When VNiF (R3m) (under biaxial strain of -1.5% in the (0001) plane) is calculated with LDA, the density of states within about 0.2 eV of the Fermi energy is 0.952 states/eV per atom and the mean Fermi speed is 2.629 10⁵ m/s. When high-temperature clinoenstatite (magnesium metasilicate) (C2/c) (+1% strain along [100], no Poisson relaxation) is calculated with PBE, the static ε$_{r}$ is 7. As measured, unstrained MgSiO3 (phase not stated) has a static permittivity of 6 (ceramic, at 1 MHz). When Y$_{3}$Sc$_{2}$In$_{3}$N$_{8}$ (Cm) (under biaxial strain of +3% in the (010) plane) is calculated with PBEsol, the mean atomic volume is 13 Å³/atom. When GaScN2 (R3m) is calculated with MS2 (remark: doubtful: the cell isn't fully relaxed), the mean atomic volume is 13 Å³/atom. When Co$_{3}$Ni$_{2}$Si$_{10}$ (R$\bar{3}$m) (under biaxial strain of -0.8% in the (11$\bar{2}$0) plane) is calculated with MACE-MPA-0 (machine-learned potential), the mean atomic volume is 13 Å³/atom. We ran HSE06@PBE on ordered GaSb$_{0.5}$As$_{0.5}$ (P$\bar{4}$m2) and found that its calculated smallest direct gap is 0.901 eV. Measurements on GaSb0.5As0.5 (alloy, F-43m) find a band gap of 0.81 eV. We ran PBE on Cs$_{6}$CoZnCl$_{10}$ (I$\bar{4}$2m) and found that its magnetic moment per atom is 0.2 μB per atom. When ordered CuI$_{0.25}$Cl$_{0.75}$ (P$\bar{4}$3m) (ε$_{biax}$ = -3% in the (111) plane, all other strains zero) is calculated with r2SCAN, the mean nearest-neighbor separation is 2.316 angstrom, the smallest first-neighbour distance of iodine is 2.489 angstrom and the first-shell I bond distance (max.) is 2.558 angstrom. We ran PBE+D3(BJ)+SOC on CdI2-type MgI2 (P-3m1) (+3.38% shear strain between [1-100] and [11-20]) and found that its calculated band gap E$_{g}$ is 3.0 eV. We ran r2SCAN on InAg3O2 (Cmme) and found that its a is 6.181 angstrom, its cell parameter along the b axis is 8.019 angstrom, its c is 8.958 angstrom, its density is 7.037 g/cm³, its mean nearest-neighbor separation is 2.110 angstrom and its smallest first-neighbour distance of silver is 2.067 angstrom. We ran PBEsol on Ir$_{2}$Cu (I4/mcm) (under biaxial strain of -2% in the (001) plane) and found that its strain perpendicular to the (001) plane is 2.469 %. We ran PBEsol on Ta3C2Si (P63/mmc) and found that its compression modulus is 263 GPa.